First-principles data

Q: What does ωB97X-D3(BJ) give for the reactant complex of the gas-phase protolysis IrF6 + HI → IrF5I + HF (quartet)?
A: The α minus β electron population on the first reactant's atoms is 2.29.

Task: estimate the r²SCAN+rVV10 result for one N2 molecule in Si$_3$N$_4$ in the amorphous state (at one cell's lowest site, centred 2.63 Å from the nearest atom of the undisturbed glass, closest contact N to N 2.55 Å, at rest) (remark: a learned potential made the glass; for the intact gas, which may also react with the glass).
Answer: highest harmonic frequency of the guest (host atoms fixed) 2470 cm⁻¹, rigid-host harmonic frequency ω of guest mode 2 (in descending order of frequency) 330 cm⁻¹, 3rd highest harmonic eigenfrequency of the guest with the glass immobilised 280 cm⁻¹, guest harm. vib. freq. (4th highest, glass fixed) 250 cm⁻¹, guest harm. vib. freq. (5th highest, glass fixed) 180 cm⁻¹ and guest harm. vib. freq. (6th highest, glass fixed) 150 cm⁻¹

Task: estimate the TASK on r²SCAN geometries result for Si (Fd-3m) doped with 1.85 at.% substitutional Ga (9.2×10²⁰ cm⁻³) (periodic array of neutral dopants, at the undoped r2SCAN lattice, no spin-orbit coupling) (remark: not checked against measurements).
Answer: energy shift of the top of the valence band on doping, with the cores of the host atoms lined up 0.183 eV, band-unfolding weight of the VBM state 91 %, Ga-projected weight of the valence-band edge 7.6 %, ΔE$_C$ on doping (host-core aligned) 0.074 eV, spectral weight retained by the conduction band edge 99 % and projection of the CBM state onto Ga 1.6 %

Q: What does r²SCAN+rVV10 give for Si(nPr)Cl3 adsorbed on amorphous SiO2 with 4.1 OH per nm² (coverage 0.69 per nm², intact) (remark: one small patch, and a learned potential made the glass; the surface is metastable, as it has a lower form)?
A: The shortest donor-H-to-acceptor distance in O-H···Cl hydrogen bonds from the surface is 2.35 Å, the largest Si-Cl bond length change, adsorbed minus free molecule is 0.023 Å and the largest Si-C bond length change, adsorbed minus free molecule is -0.010 Å.

Task: estimate the r²SCAN-D4//ωB97X-D3(BJ) result for the loss of S⁻ from WS$_3$ on gas-phase electron attachment to leave neutral WS$_2$ (remark: not checked against measurements; a ground state's spin is unsure).
Answer: thermodynamic threshold (T = 0 K) 2.72 eV

Task: estimate the CCSD(T)//ωB97X-D3(BJ) result for the gas-phase electron-impact dissociative ionization e + TaF$_3$ → TaF$_2$⁺ + F + 2e (remark: not checked against measurements).
Answer: thermodynamic threshold (T = 0 K) 14.71 eV

Q: What does transition-state theory on r²SCAN+rVV10 give for the reaction Hf(NMe2)4 → Hf(NMe2)3* + NMe2* (Hf(NMe2)4 = tetrakis(dimethylamido)hafnium) on bare amorphous HfO$_2$ surface (1.19 nm² cell, gas at 10 Pa) (remark: this method missed its lab check on sticking probabilities; one patch of a glass that a learned potential made; other bonds change too; the adsorbed molecule has a nearly broken bond)?
A: The activation energy for reaction out of the adsorbed state from the Arrhenius equation at 250 °C is 0.41 eV, the log10 A (s⁻¹), reaction from the adsorbed state, 250 °C is 13.4 and the common logarithm of the forward reaction rate coefficient (per second, from the adsorbed state) at 250 °C is 9.5.

Task: estimate the PBE0-D3(BJ)//ωB97X-D3(BJ) result for the gas-phase dissociative electron attachment e⁻ + SnMe2Br → SnMe2⁻ + Br (remark: not checked against measurements).
Answer: thermodynamic threshold (T = 0 K) 1.78 eV

Q: What does HSE give for an O vacancy near the interface of nitrided SiO2 on Si(001) (0.2 Å into the amorphous SiO2 from interface 1, total charge 0, reaction: Si-Si + H2 → Si-H + H-Si) (remark: one path at one site in one model; an end point may not be fully relaxed; more than one step, with one saddle converged; the path dips below its start; not checked against measurements)?
A: The forward activation energy is 1.52 eV.

Q: What does transition-state theory on r²SCAN+rVV10 give for the reaction SiHCl3(g) → SiCl3* + H* (dissociative adsorption) at the two atoms of one dimer (bare Ge and bare Ge) on otherwise H-covered Si(001)-2×1 (2.36 nm² cell) (remark: this method missed its lab check on barriers)?
A: The log₁₀ of the rate of crossing the barrier from the gas, per free site, in s⁻¹, at p = 1 Torr and T = 400 °C is -0.4, the log₁₀ of the rate of crossing the barrier from the gas, per free site, in s⁻¹, at p = 1 Torr and T = 600 °C is 0.0, the log₁₀ of the rate of crossing the barrier from the gas, per free site, in s⁻¹, at p = 1 Torr and T = 800 °C is 0.3, the log₁₀ of the rate of crossing the barrier from the gas, per free site, in s⁻¹, at p = 1 Torr and T = 1000 °C is 0.6, the log k (base 10, s⁻¹) referenced to the adsorbed state, T = 400 °C is 8.3 and the log k (base 10, s⁻¹) referenced to the adsorbed state, T = 600 °C is 9.1.

Q: What does r²SCAN + SOC + Boltzmann transport with a constant mean free path give for CaCu5-type YCu$_5$ (r2SCAN structure) (remark: not checked against measurements)?
A: The transverse ordinary magnetoresistance Δρ/ρ$_0$ (three-axis mean, B × mean free path = 100 T·nm) is 2.9 %, the transverse ordinary magnetoresistance Δρ/ρ$_0$ (three-axis mean, B × mean free path = 1000 T·nm) is 54 %, the orbital contribution to the longitudinal magnetoresistance at Bλ = 100 T nm, averaged over x, y and z is 1.3 % and the orbital contribution to the longitudinal magnetoresistance at Bλ = 1000 T nm, averaged over x, y and z is 20 %.

Q: What does harmonic transition-state theory on rev-vdW-DF2 give for the reaction CH3NH* → CH2NH* + H* on Al-terminated Al3Ta(110) (remark: this method missed its lab check on barriers)?
A: The log₁₀ of the forward rate constant k$_f$ (s⁻¹) at 200 °C is -5.5, the log₁₀ of the forward rate constant k$_f$ (s⁻¹) at 300 °C is -2.4, the log₁₀ of the forward rate constant k$_f$ (s⁻¹) at 400 °C is -0.2 and the log10 of the reverse rate coefficient in s⁻¹ per surface site at 300 °C, for unit coverages of the reacting species is 7.5.

Task: estimate the r²SCAN-D4//ωB97X-D3(BJ) result for the pre-reactive complex for gas-phase ligand exchange between MoO$_2$F$_2$ and AlH$_3$ to form MoH(O)$_2$F and AlH$_2$F (singlet) (remark: not checked against measurements).
Answer: H − H(separated reactants) at 298 K -134.5 kJ mol⁻¹

Task: estimate the GGA-PBEsol result for zinc blende Al0.75Sc0.25N with Lu on 12.5% of the cation sites (stress-free, one quasi-random Al30Sc12Lu6N48 cell) (remark: not checked against measurements).
Answer: lattice parameter a 4.579 Å

Task: estimate the r²SCAN result for an O atom (bonded to 2 Ga and 1 Zn; to 2 Ga and 2 Zn without the defect; 3.69 Å from the defect) at an O vacancy (charge +2; the missing O was bonded to 1 In, 1 Ga and 2 Zn; nearest metals Ga at 2.0 Å, Zn at 2.1 Å, Zn at 2.6 Å, In at 2.7 Å and Zn at 3.2 Å) in amorphous In-Ga-Zn oxide (In:Ga:Zn = 1:1:4) (remark: not checked against measurements; a learned potential made the glass; includes a lasting rearrangement of the glass; without the cell's charged background, about 0.2 eV higher per unit of positive charge; with the core hole its sign may differ).
Answer: O 1s BE shift (initial state only) vs. mean O BE of the defect-free film 0.34 eV and O 1s binding energy shift in the initial-state approximation, relative to the same atom without the defect -0.22 eV

Task: estimate the DD-PBE0 on r²SCAN geometries result for an interstitial Bi solute atom in hydrogenated amorphous silicon carbonitride SiCN:H (39% H) (charge -1, Fermi level at mid-gap, mean over cells' lowest sites) (remark: not checked against measurements; the glass is a bond-switching model).
Answer: solution energy relative to a free bismuth atom 0.02 eV

Q: What does r²SCAN+rVV10 give for the etch step *TaCl3 + *Cl → TaCl4(g) (the Ta is an adatom, and takes Cl from the terrace) on (110) surface of tantalum carrying 4.9 Cl per nm² on the terrace (1.23 nm² cell) (remark: not checked against measurements)?
A: The ΔE$_{rxn}$ with the product adsorbed in its lowest-energy form found is 0.34 eV.

Task: estimate the HSE06 on r²SCAN+rVV10 geometries result for polar orthorhombic (Pca21) HfO2 with Al on 6.25% of the cation sites and compensating vacancies on 1.56% of the O sites, with the dopants filling adjacent cation planes in turn, normal to the polar phase's c axis (stress-free, Hf30Al2O63 cell, lowest unconstrained path found for polarization reversal in 32 formula units).
Answer: calculated band gap (at the transition state) 5.90 eV

Q: What does scalar-relativistic r²SCAN give for an isolated V⁰–Y⁰ atom pair (lowest electronic state found, the interaction energy over the bare nuclei's repulsion) (remark: not checked against measurements; r2SCAN's free V atom has a configuration that isn't the lowest in CCSD(T))?
A: The screening function φ(0.9 Å) is 0.0129, the screening function φ(1 Å) is 0.00900, the screening function φ(1.1 Å) is 0.00617, the screening function φ(1.2 Å) is 0.00418, the screening function φ(1.3 Å) is 0.00278 and the screening function φ(1.4 Å) is 0.00178.

Q: What does detailed balance with unit sticking on r²SCAN+rVV10//rev-vdW-DF2 give for CH$_3$CH(CH$_3$)NC(CH$_3$)NC(CH$_3$)CH$_3$ adsorbed on δ-Ni$_2$Si(100) (b < a < c setting) with Ni termination (remark: the same calculation in rev-vdW-DF2 missed its lab check on binding energies)?
A: The log₁₀ of the desorption rate coefficient in s⁻¹ at 200 °C is -9.2, the log₁₀ of the desorption rate coefficient in s⁻¹ at 300 °C is -4.1 and the log₁₀ of the desorption rate coefficient in s⁻¹ at 400 °C is -0.6.

Task: estimate the RPBE//rev-vdW-DF2 result for the bond scission of adsorbed CHCHCCHO that gives CHCHCCO* and H* on iridium (111).
Answer: forward activation barrier from the adsorbed reactant 0.51 eV

Task: estimate the r²SCAN result for an extra Sb atom in organosilicate low-k glass (SiCOH) with one methyl group bonded to each Si (charge 0, mean over cells) (remark: not checked against measurements; the glass is a bond-switching model; an electronic state is unsure).
Answer: barrier for 10 Å migration out of its deepest site 2.09 eV

Q: What does rev-vdW-DF2 give for an ordered monolayer of the carboxylic acid C7H6O2 (R-COOH → RCOO* + H*, R = phenyl, H* on a surface anion) on clean monoclinic WO$_3$(001) (1.84 molecules per nm², 1 per cell) (remark: this kind of calculation missed its lab check; protons moved, so the layer isn't quite the equation's product)?
A: The height of the monolayer's topmost atom above that of the uncoated surface, excluding hydrogen atoms is 4.0 Å.

Q: What does RPBE//rev-vdW-DF2 give for CH$_3$ adsorbed on Si-terminated PtSi(011) (axes b < a < c) (remark: the same calculation in rev-vdW-DF2 missed its lab check)?
A: The chemisorption or physisorption energy (negative if bound) is -2.65 eV and the energy of formation from CH$_4$(g) and H$_2$(g) is -0.28 eV.

Q: What does rev-vdW-DF2 give for AlCl* on Ni(111) (0.85 nm² cell)?
A: The WF at 9.4 per nm² is 4.59 eV, the q$_{Bader}$ per adsorbate (average, 9.4 nm⁻²) is 0.98 e, the WF at 10.6 per nm² is 4.54 eV and the q$_{Bader}$ per adsorbate (average, 10.6 nm⁻²) is 0.96 e.

Task: estimate the PBE0-D3(BJ) on r²SCAN+rVV10 geometries result for one Kr atom in fluorosilicate glass (SiOF) with 7 atomic percent fluorine (model composition Si$_{36}$F$_8$O$_{68}$) (remark: not checked against measurements; the glass is a bond-switching model).
Answer: dissolution energy at the most favourable site (referenced to the free gas, negative for binding, 5-cell median) -0.28 eV

Q: What does rev-vdW-DF2 give for an antiparallel HfSe$_2$ bilayer undergoing an interlayer translation from the AbC AcB to the AbC BaC registry (sites lettered from the bottom, anions in capitals) (remark: not checked against measurements; sensitive to the choice of valence shells)?
A: The E$_{DW}$ (shear wall, FK model) is 0.644 eV/nm, the tensile DW energy (FK model) is 1.007 eV/nm and the FK-model width of a tensile domain boundary is 6.96 nm.

Q: What does optB88-vdW//rev-vdW-DF2 give for the reaction Mo(NH3)(OH)* → Mo(NH2)(OH)* + H* on Mo/N-terminated β-Mo2N(001) (remark: this method puts whole depositions too far uphill; the program warned about an electronic state)?
A: The reaction energy E$_{rxn}$, non-interacting separate adsorbates is -1.13 eV.

Task: estimate the r²SCAN with semicore states result for an O atom (bonded to 3 Ga and 1 Zn at 1.90 to 2.02 Å) in amorphous 2:2:1 indium-gallium-zinc oxide (defect-free, quenched sample 3) (remark: such values missed their lab check; a learned potential made the glass).
Answer: C_Q (e²qQ/h) of ¹⁷O 2.19 MHz

Q: What does DD-RSH-CAM give for the point defect B$_{\mathrm{i}}$ in antiferroelectric PbZrO$_3$ (remark: this charge state isn't settled)?
A: The B–O nearest-neighbour bond length for charge +3 is 1.36 Å, the B–O nearest-neighbour bond length for charge +1 is 1.46 Å and the B–O nearest-neighbour bond length for charge -1 is 1.44 Å.

Task: estimate the r²SCAN result for an O atom (bonded to 2 In, 1 Ga and 1 Zn at 1.95 to 2.26 Å) in amorphous 2:1:2 indium-gallium-zinc oxide (defect-free, quenched sample 3) (remark: such values missed their lab check; a learned potential made the glass).
Answer: C_Q (e²qQ/h) of ¹⁷O 2.42 MHz and electric-field-gradient (EFG) asymmetry η 0.33

Q: What does scalar-relativistic LDA give for an isolated Ga⁰–Xe⁰ atom pair (lowest electronic state found, classical scattering by the repulsive part of the potential, by centre-of-mass energy) (remark: not checked against measurements)?
A: The cross section for momentum transfer at an energy of 100 eV is 4.83 Å², the cross section for momentum transfer at an energy of 300 eV is 2.98 Å², the cross section for momentum transfer at an energy of 1000 eV is 1.66 Å² and the cross section for momentum transfer at an energy of 3000 eV is 0.870 Å².